Calculated properties

Crystal  System  Theory  Remark  Result
reaction CoH(PF3)4* + H* → Co(PF3)4* + H2* on the Co/Si-terminated CoSi2(110) surface  -  optB88-vdW//rev-vdW-DF2  this method puts whole depositions too far uphill  reaction energy (each species adsorbed separately) 0.40 eV
α-cristobalite SiO2(101) with 4.9 single silanols per nm²  reaction O-VO(OiPr)2* → O-VO(OH)(OiPr)* + MeCH=CH2 (alkene elimination; following O-H* + VO(OiPr)3 → O-VO(OiPr)2* + iPrOH; the grafted V is bonded to one O of the surface), 1.63 nm² cell  HSE06-D3(BJ)//r2SCAN+rVV10  not checked against measurements  reaction energy (to the separated products) 1.28 eV; reaction energy (to the separated products, at the best site found) 1.03 eV; reaction energy (to the adsorbed products, before desorption) 0.75 eV; desorption energy of the gaseous product 0.53 eV
CH3NCH2(a) → CH3NCH(a) + H(a) on the Ni(111) facet  -  r2SCAN+rVV10//rev-vdW-DF2  not checked against measurements  reaction energy (each species adsorbed separately) -0.46 eV
reaction Al(iPr-amd)* → Al* + iPr-amd* on Al-terminated NiAl(100)  iPr-amd: N,N'-diisopropylacetamidinate  rev-vdW-DF2  this method puts whole depositions too far uphill  reaction energy (each species adsorbed separately) -0.66 eV
SiHCl3* → SiHCl2* + Cl* on Ni/Si-terminated NiSi(111) with 8.6 preadsorbed CO per nm²  1.16 nm² cell  RPBE//rev-vdW-DF2  not checked against measurements; the surface itself rearranges; the layer rearranges into a higher form than its reference, and a lower one may exist  reaction energy (each species adsorbed separately) 0.81 eV
SiBr(CH3)3* dissociation into SiBr(CH3)2* and CH3* on W(110)  -  r2SCAN+rVV10//rev-vdW-DF2  not checked against measurements  reaction energy (each species adsorbed separately) 0.87 eV
the reaction N2* → 2 N* on Mo(321) precovered with 12.6 NH per nm²  1.11 nm² cell  r2SCAN+rVV10//rev-vdW-DF2  not checked against measurements  reaction energy (each species adsorbed separately) -2.11 eV
the reaction Al(N(CH3)2)3* → Al(N(CH3)2)2* + N(CH3)2* on Al/Cu-terminated θ-CuAl2(101)  -  rev-vdW-DF2  this method puts whole depositions too far uphill  reaction energy (each species adsorbed separately) -0.05 eV
organosilicate glass (SiCOH) with one methyl group to three Si (modelled as Si30C10O55H30)  reaction Si-O + HBr → Si-Br + H-O of one molecule with one Si-O bond, at one 1.61 Å bond picked as typical, with the attacked Si bonded to 4 O, and the leaving O to 2 Si at an angle of 138° to the bond  r2SCAN on r2SCAN+rVV10 geometries  the same calculation in r2SCAN+rVV10 missed its lab check on reaction energies; the glass is a bond-switching model  reaction energy (from the free gas and the empty glass, negative if favourable) 1.55 eV
the reaction CH2C(O)CHCO* → CHC(O)CHCO* + H* on Rh(100)  -  r2SCAN+rVV10//rev-vdW-DF2  not checked against measurements  reaction energy (each species adsorbed separately) 0.39 eV
bare Ir(111) surface  reaction Ru(EtCp)2 → C14H17Ru* + H* (dissociative adsorption), 1.02 nm² cell  rev-vdW-DF2//r2SCAN+rVV10  not checked against measurements; the product has a lower form  reaction energy (from the separated reactants to the product, at the best site found) -0.83 eV
a-Si3N4 with 4.3 NH2/nm² and 4.3 NH/nm²  etch step (*N)2(*NH)SiF + HF(g) → (*N)(*NH)SiF2 + *NH (HF breaking the Si-N back bond (to *N)), at the Si that starts bonded to F at 1.61, N at 1.70, N at 1.78 and N at 1.82 Å, whose 1.78 Å bond breaks, 1.16 nm² cell  rev-vdW-DF2//r2SCAN+rVV10  not checked against measurements; its edge-sharing tetrahedra may be unusually reactive; one patch of a glass that a learned potential made; one site of one small amorphous model; the surface is metastable, as it has a lower form  reaction energy (from the separated reactants to the product) -1.10 eV